| crystal | system | method | remark | a-axis length [Å] |
|---|---|---|---|---|
| rock salt Ga0.75Sc0.25N with O on 6.25% of the anion sites and compensating vacancies on 2.08% of the cation sites | stress-free, one quasi-random Ga35Sc12N45O3 cell | r2SCAN+rVV10 | not checked against measurements | 4.288 |